DFT results

Crystal, System, Functional, Remark, "Free-surface segregation energy from its most stable form, off the lattice sites beside an empty Al site, in bulk Al (negative if bound) (solute left where the cleavage finds it) [eV]"
F at the Σ11 (113)[1-10] symmetric tilt grain boundary in fcc Al, one solute atom per 0.93 nm², r2SCAN, not checked against measurements, -1.59